Computed values

Cu2MnGeS4 in I-42m, +2% biaxial strain in the (001) plane, other dimensions held; PBEsol+DMFT; largest lasting magnetic moment of any d shell in the paramagnetic regime: 4.787 μB; maximum equal-time d-shell moment: 4.810 μB
monoclinic Sc3GaAl4N8 in Cm, -2% equibiaxial strain in (010); MS-B86bl; computed Eg^dir: 3.458 eV
tetragonal BaLaAlO4 in I4mm; PBEsol; hole effective mass (harmonic mean over directions): 1.194 m_0
Ga2Al4AsBi5 in P3m1; M08-SO; computed Eg^dir: 1.397 eV
triclinic C16H14IN3S2 in P1, 6 GPa; rVV10; cell volume per atom: 9.0 Å^3/atom
CsRbH2 in P4/mmm; AM05; compression modulus: 12 GPa
orthorhombic SnCl2 in Pnma, in the SnBr2 lattice; GW (G₀W₀@LDA); computed Eg^dir: 4.383 eV; vs experiment: unstrained SnCl2 (Pnma): band gap 3.9 eV
wurtzite-stannite Cu2CdGeS4 in Pmn21, -1% biaxial strain in the (010) plane; CAM-B3LYP; computed band gap Eg: 4.63 eV; vs experiment: unstrained Cu2CdGeS4 (orthorhombic, Pmn21): band gap 2.05 eV